Simulation summary

compound; space group; method; C44 [GPa]; C55 [GPa]; C66 [GPa]; C15 [GPa]; C25 [GPa]; C35 [GPa]
Zr₈C₃O₂; C2/m; DFT-r2SCAN; 96.8; 83.7; 96.5; 12.7; 18.9; -14.9